Compound; Case; Functional; Average length of the stretching bonds [Å]
hydroxylated α-cristobalite SiO2(101) (single silanols, 4.9 OH/nm²); "band of the Si-O stretch of O bonded to Al and Si (mixed with the Al-O stretch of O bonded to Al and Si; one mode per cell) at the reacting site before the step Al-O-H* + Hf(NMe2)4 → Al-O-Hf(NMe2)3* + HNMe2 (earlier: AlMe3 monomer binds at O-H and loses Me as CH4, then H2O replaces the grafted group's Me with OH, releasing CH4 (twice)), supercell cross-section 1.6 nm²"; rev-vdW-DF2; 1.600